First-principles data

When a Zn atom (bonded to 4 O; 2.33 Å from the defect) at interstitial H (charge -1; as a hydroxyl; nearest metals In at 2.2 Å, Zn at 2.3 Å, Zn at 2.3 Å, Zn at 2.5 Å and Zn at 2.8 Å) in amorphous In-Zn oxide (In:Zn = 1:1) is calculated with LAK on r²SCAN geometries (remark: such values missed their lab check; a learned potential made the glass; it may ionize in a larger cell; metals trap two of the electrons, and in HSE06 such forms are almost never as stable as charge +1), the quadrupole coupling C_Q of ⁶⁷Zn is 28.1 MHz.
When the Be_Al–Hf_Al complex in AlN (charge-state-specific ground-state geometry) is calculated with DD-r²SCAN (remark: not checked against measurements), the lowest principal value of the elastic dipole (positive if it expands the crystal) (charge +1, Fermi level at the valence band top) is 5.5 eV, the middle principal value of the elastic dipole (positive if it expands the crystal) (charge +1, Fermi level at the valence band top) is 6.0 eV and the highest principal value of the elastic dipole (positive if it expands the crystal) (charge +1, Fermi level at the valence band top) is 13.6 eV.
When the Si_Al defect in θ-Al2O3 (charge 0, spin 1/2, on the Al site with 4 O at a mean 1.77 Å, about C1 symmetry, nucleus: O with 1 Si at 1.69 Å and 2 Al at 1.88 to 1.92 Å, 1.69 Å from the atom with the most spin) is calculated with hybrid DFT (HSE06) (remark: this charge is never the stable one), the net p spin on the atom (in its PAW sphere) is 0.041 electrons.
When the Mo_In defect in InAs (charge state +1, 2 unpaired electrons, free-carrier scattering neglected, defect concentration 1 × 10²⁰ cm⁻³) is calculated with HSE06 (partly with r²SCAN force constants) + T-matrix and Boltzmann transport (remark: the same calculation in r2SCAN missed its lab check on dopants that give free carriers; the defect's scattering is probably a little low; leaves out scattering by the defect's spin or reorientation), the lattice thermal conductivity at 200 K is 30.6 W/(m K), the lattice thermal conductivity at 400 K is 15.5 W/(m K) and the lattice thermal conductivity at 600 K is 10.0 W/(m K).
When a Ga atom (neighbours O at 1.79, 1.80, 1.85 and 1.87 Å; nearest metal Zn at 3.21 Å; 2.52 Å from the defect) at interstitial H (charge +1; as a hydroxyl; nearest metals Zn at 2.5 Å, Ga at 2.5 Å, Zn at 2.6 Å, Zn at 2.9 Å and Zn at 3.1 Å) in amorphous GaZnO_x (Ga/Zn = 1/2) is calculated with LAK ΔSCF on r²SCAN geometries (remark: not checked against measurements; a learned potential made the glass; without the cell's charged background, about 0.2 eV higher per unit of positive charge), the core-level Ga 2p binding-energy shift (relative to its element's mean in the defect-free film) is 0.09 eV.
We ran DFT (r2SCAN) on an added Ni atom in a-Y2O3 (charge 0 e, most stable site in each amorphous cell, cell-averaged) (remark: not checked against measurements; a learned potential made the glass; the glass settled further in some cells) and found that its solution energy (against bulk Ni) is 1.35 eV and its solution energy (against a free Ni atom) is -3.24 eV.
We ran PBE0-D3(BJ)/SMD//B3LYP-D4 on OH⁻ attack on Si(SiH3)3-H (a cluster representing silicon) with Si–H cleavage in water (microsolvated by 6 extra waters, 1 mol/L etchant, associative route, not the most favorable path found) (remark: this method missed its lab check) and found that its Gibbs energy barrier at 25 °C (largest rise from the reactants or any minimum reached first) is 80.0 kJ/mol.
We ran DD-RSH-CAM on the Mn_Mg defect in ordered Mg0.5Zn0.5O (Pmc2_1, No. 26) (alloy with an ordered atomic arrangement) (remark: this method missed its lab check on levels) and found that its emission width at 300 K (electron capture at charge +1) is 0.87 eV.
We ran HSE06 on r²SCAN geometries on an H atom (neighbours Ga at 1.56 Å (which has 3 O), Ga at 2.06 Å (4 O); nearest O at 2.38 and 2.54 Å) at an O vacancy with one H 3.7 Å away (charge 0; as H on metal; the missing O was bonded to 3 Ga; the metals nearest to the vacant site are Ga at 1.8 Å, Ga at 1.9 Å, In at 2.7 Å, Ga at 2.9 Å and Ga at 3.8 Å) in amorphous InGaO_x (In/Ga = 1/2) (remark: not checked against measurements; a learned potential made the glass; this form is never the stable one in HSE06) and found that its isotropic ¹H hyperfine coupling is 8.3 MHz, its principal ¹H hyperfine value (smallest in size) is 7.2 MHz, its principal ¹H hyperfine value (middle in size) is 7.8 MHz and its principal ¹H hyperfine value (largest in size) is 10.0 MHz.
When a C atom (bonded to H and 3 F) of intact adsorbed CHF3 on hydroxylated m-ZrO2(-111) slab with 4.5 bridge-bonded OH per nm² of surface (at a coverage of 0.75/nm²) is calculated with r²SCAN on r²SCAN+rVV10 geometries (remark: less sure, as electrons probably drifted into a level that the hole pulls down), the Bader charge of C (with the core hole, counting its charge) is 0.86 e and the adsorbate's gain of Bader electrons with the core hole (which overstates the charge transfer) is 0.13.
When w-ZnO with 12.5% In and 6.25% compensating vacancies on the cation sublattice (zero stress, one Zn39In6O48 SQS supercell, best unconstrained minimum-energy path found for switching 48 f.u.) is calculated with HSE06 on r²SCAN+rVV10 geometries, the theoretical band gap (at the transition state) is 2.4 eV.
When the Ta_Hf–H_i complex in ferroelectric orthorhombic HfO2 (charge -3, spin 1/2, about C1 symmetry, nucleus: Hf with 8 O at 2.03 to 2.61 Å, 3.65 Å from the atom with the most spin) is calculated with PBEsol on HSE06 geometries (remark: hardly checked against measurements for such a metal; the electron may be partly the host's own; the isotropic part lacks core polarization), the isotropic ¹⁷⁷Hf hyperfine coupling a is 20.4 MHz and the axial ¹⁷⁷Hf hyperfine coupling b (A∥ = a + 2b) is 0.53 MHz.
When the post-reactive complex for ZrH3F + SiH4 → ZrH4 + SiH3F (ligand exchange, gas phase) (2S+1 = 1) is calculated with PBE0-D3(BJ)//ωB97X-D3(BJ) (remark: not checked against measurements), the enthalpy at 298 K relative to the separated reactants is 46.2 kJ/mol.
When MoCp(CO)2(NO) adsorbed on Mo(321) precovered with 10.8 O per nm² (1.67 nm² cell) is calculated with rev-vdW-DF2, the longest C-O bond length within the adsorbate is 1.41 Å, the Mo-N bond length within the adsorbate is 2.04 Å and the N-O bond length within the adsorbate is 1.38 Å.
When an O atom (bonded to 2 Ga; 2.61 Å from the defect) at an O vacancy holding one H (charge -1; as H on metal; the missing O was bonded to 1 In, 1 Ga and 1 Zn; nearest metals Ga at 1.5 Å, Zn at 1.7 Å, In at 2.3 Å, Zn at 3.0 Å and Zn at 3.3 Å) in amorphous InGaZnO4 of low density (5.24 g/cm³) is calculated with DFT (r2SCAN) (remark: such values missed their lab check; a learned potential made the glass; it may ionize in a larger cell; metals trap two of the electrons, and in HSE06 such forms are almost never as stable as charge +1), the quadrupole coupling C_Q of ¹⁷O is 4.75 MHz and the field-gradient asymmetry η is 0.63.
We ran r²SCAN on HSE06 geometries on the Mg_Si–Cu_i complex in low quartz (SiO2) (charge +2, spin 3/2, about C1 symmetry, nucleus: O with 1 Si at 1.62 Å, 1 Mg at 1.91 Å and 1 Cu at 1.92 Å, 3.24 Å from the atom with the most spin) and found that its net spin on the atom (in its Voronoi cell) is 0.132 electrons.